First-principles data

1. gas-phase atomization of LuO to Lu + O: CCSD(T)//ωB97X-D3(BJ) (remark: not checked against measurements; includes a large, rough spin-orbit shift; an atom's spin-orbit lowering may be too small) bond dissociation energy at 0 K 6.70 eV
2. gas-phase dissociation GaMe2(OH) → GaMe2 + OH: B2GP-PLYP-D3(BJ)//ωB97X-D3(BJ) (remark: not checked against measurements) bond dissociation energy at 0 K 4.69 eV
3. the gas-phase dissociation MoCl5(OH) → MoCl5 + OH: B2GP-PLYP-D3(BJ)//ωB97X-D3(BJ) (remark: not checked against measurements) bond dissociation energy at 0 K 2.18 eV
4. gas-phase dissociation TaCl5(NMe3) → TaCl4(NMe3) + Cl: ωB97M-V//ωB97X-D3(BJ) (remark: not checked against measurements) bond dissociation energy at 0 K 3.37 eV
5. gas-phase GaFCl fragmenting into GaCl and atomic fluorine: CCSD(T)//ωB97X-D3(BJ) (remark: not checked against measurements) bond dissociation energy at 0 K 3.07 eV
6. the gas-phase dissociation SiCl2I2 → SiClI2 + Cl: CCSD(T)//ωB97X-D3(BJ) (remark: not checked against measurements) bond dissociation energy at 0 K 4.40 eV
7. cleavage of the ReO2–OH bond in gas-phase ReO2(OH): B2GP-PLYP-D3(BJ)//ωB97X-D3(BJ) (remark: not checked against measurements) bond dissociation energy at 0 K 5.35 eV
8. gas-phase dissociation MoCpCl2 → MoCl2 + Cp: r2SCAN-D4//ωB97X-D3(BJ) (remark: not checked against measurements) bond dissociation energy at 0 K 3.67 eV
9. gas-phase dissociation Ga(allyl)3 → Ga(allyl)2 + allyl: r2SCAN-D4//ωB97X-D3(BJ) (remark: not checked against measurements) bond dissociation energy at 0 K 2.12 eV
10. gas-phase InO2 fragmenting into InO and atomic oxygen: r2SCAN-D4//ωB97X-D3(BJ) (remark: not checked against measurements) bond dissociation energy at 0 K 2.77 eV
11. gas-phase dissociation Co(C2Me2)(CO)(NO) → Co(C2Me2)(NO) + CO, C2Me2: 2-butyne: ωB97M-V//ωB97X-D3(BJ) (remark: not checked against measurements; far from the other functionals; spin-contaminated) bond dissociation energy at 0 K 1.08 eV
12. gas-phase dissociation HfCp(NH2) → HfCp + NH2: r2SCAN-D4//ωB97X-D3(BJ) (remark: not checked against measurements) bond dissociation energy at 0 K 4.42 eV